* Ra3PbO5 (space group I4/mcm): r2SCAN net spin moment 0.0 μB per atom
* LiRaF$_3$ (space group Pm$\bar{3}$m, cubic): an optimally tuned hybrid (PBE-based, with a spin-orbit correction) calculated E$_g$^dir − E$_g$ (optimally tuned hybrid) 0.00 eV